Calculated properties

compound; case; method; remark; total energy minus that of the AbBcA BaCcB-stacked structure [meV per unit cell]; interlayer distance between facing atomic planes [Å]
bilayer of α-In2Se3 (fourfold side up) on α-In2Se3 (fourfold side down) midway between AbBcA BaCcB and AbBcA CbAaC stacking; biaxially strained by +1%, stacking written from the bottom layer up, anion sites capitalized; r2SCAN+rVV10; not checked against measurements; 23.56; 3.194